Computed values

Task: estimate the HSE06-D3(BJ)//r²SCAN+rVV10 result for the ligand transfer F* + Hacac → acac* + HF, which hands acac to a top Al atom (originally bonded to 3 O and 3 F) on F-terminated α-Al₂O₃(0001) (15.3 F/nm²) (1.37 nm^2 surface supercell) (remark: r2SCAN+rVV10 missed its lab check on barriers; a higher saddle may lie on the way; a lower path may exist; a surface atom is also pulled from its site; the saddle may be that of another motion).
Answer: activation barrier (from the adsorbed state) 2.18 eV, transition-state energy (relative to the separated reactants) 1.67 eV and reverse barrier (from the adsorbed products) 0.01 eV

Task: estimate the ωB97M-V//r²SCAN+rVV10 result for the reaction CH3* + H* → CH4(g) (recombinative desorption) at two neighbouring top atoms (In-CH3 and Ga-H) on GaN(0001) surface with spectator H adatoms away from the reaction site (three out of four top-layer atoms carry H, 1.05 nm² simulation cell) (remark: r2SCAN+rVV10 missed its lab check on barriers).
Answer: activation barrier 2.94 eV and reverse barrier (from the adsorbed products) 1.90 eV